hybrid DFT (HSE06) predicts that Li5Ga4Al11O10N10 [Pmc21] has a calculated smallest direct band-gap energy Eg,dir of 3.95 eV, a calculated band-gap energy (incl. SOC) of 3.95 eV, a ρ of 3.62 g/cm3 and an energy above the convex hull of competing phases of 21 meV per atom.
r2SCAN+rVV10 gives Ta₇Se₂S [#129] a compression modulus of 93 GPa.
DFT (r2SCAN) gives Ag₄Ti₄C₃ [#166] a cell volume per atom of 13.8 Å³ per atom.
DFT (r2SCAN) predicts that Cu₂La₃SrN₄ [#38] has a magnetic moment per atom of 0.00 Bohr magnetons per atom.
hybrid DFT (HSE06) predicts that Na3LiMo6Se8 [P1] has a calculated smallest direct band-gap energy Eg,dir of 2.00 eV and a calculated band-gap energy (incl. SOC) of 1.90 eV.
DFT (r2SCAN) predicts that Ti3BeGe4Sb2 [P4/nmm] has a modulus of rigidity (G) of 87 GPa and an elastic modulus (E) of 207 GPa.
In the lab, AlAsO4 (trigonal, P3121) shows a bulk modulus of 36 GPa. DFT (r2SCAN) gives AlAsO4 [P21/c] a compression modulus of 114 GPa.
DFT (r2SCAN) predicts that Os₃FeMn [#63] has a compression modulus of 266 GPa.
r2SCANh gives CrSc₃O₆ [#148] a cell volume per atom of 11.3 Å³ per atom.
hybrid DFT (HSE06) predicts that HgSc2HfS6 [Imma] has a calculated band gap of 1.61 eV.
DFT (r2SCAN) gives Al₂Sc [#191] a cell volume per atom of 18.2 Å³ per atom.
DFT (r2SCAN) gives tetragonal cesium azide a cell volume per atom of 21.8 Å³ per atom.
r2SCAN+rVV10 predicts that bismuth oxysulfide [#139] has a cell volume per atom of 17.5 Å³ per atom.
r2SCAN+rVV10 gives a GaIn₃P₄(001) slab [#115] a specific surface energy of 1.08 J/m^2.
DFT (r2SCAN) predicts that CsLuScThTe2 [P4mm] has a compression modulus of 40 GPa.
r2SCAN+rVV10 gives the (-132) surface of Ti16N17 [P-1] a work function φ of 2.96 eV.